In4NAs3 [R3m], -1.6% biaxial strain in the (0001) plane | PBEsol | density of states within about 0.2 eV of the Fermi level: 0.113 states/eV per atom | energy relative to the unstrained cell: 4.544 meV/atom | mean in-plane stress, positive in tension: -1.874 GPa
ordered Ba0.5Sr0.25Ca0.25 [F-43m, cubic] | HSE06 | calculated band gap: 0.00 eV
F2O6P2Ti [P-3m1, trigonal], (0001) in-plane biaxial strain of +1.5% | HSE06+D3 (remark: without LO-TO splitting) | highest zone-center phonon frequency: 1161 cm-1
AsBaFeO6 [P312, trigonal], constrained to the BaRuAsO6 lattice | r²SCAN+rVV10 | largest spin moment on one atom: 2.521 μB
MgZnO2 [I41/amd], -2.4% uniaxial strain along [001] | r2SCAN | calculated band gap: 2.82 eV; vs experiment: Mg0.5Zn0.5O (alloy): band gap = 4.5 eV (film)
AuBC4N4 [P-43m], on the lattice of CuBC4N4 | ωB97X | calculated smallest direct gap: 10.31 eV
RaAuTeF [P4/nmm] | HSE06 | formation energy: -1.95 eV/atom
wurtzite BeO [P63mc], +1.5% biaxial strain in the (11-20) plane | PBEsol on HSE06 bands + spin-orbit coupling | electron mobility at 300 K (mean over directions): 458.9 cm²/(V s) | electron mobility at 300 K (in the strained plane, on average): 471.4 cm²/(V s) | electron mobility at 300 K (normal to the strained plane): 433.9 cm²/(V s)
MoNiTi2 [P4/mmm, tetragonal] | r2SCAN | lattice constant a: 3.112 Å | lattice constant c: 6.020 Å | density: 7.132 g/cm³ | mean distance to the nearest neighbour: 2.662 Å
ordered Ga0.5Al0.5P [P3m1, trigonal], uniaxial [11-20] strain of +1% | r2SCAN | energy relative to the unstrained cell: 0.873 meV/atom | uniaxial stress, positive in tension: 1.417 GPa
SrAuIn2Ge [I4mm], +0.5% uniaxial strain along [110] | r2SCAN | lowest optical phonon at the zone centre (negative if imaginary): 51.85 cm⁻¹
CuGaAl [P4/nmm] | LDA | formation energy: -0.18 eV/atom